Simulation summary

β-silicon carbide, B_Si defect
functional: the study of a defect (r2SCAN, against HSE06's band edges)
mid-gap defect formation energy in the most favourable chemical-potential limit: 1.92 eV

Mg2Sn2AsP3 (C2, #5), N_P defect
functional: the study of a defect (r2SCAN+rVV10, against HSE06's band edges)
mid-gap defect formation energy in the most favourable chemical-potential limit: 1.75 eV
defect formation energy E_f (most stable site, EF at mid-gap, growth conditions favoring the defect): 1.75 eV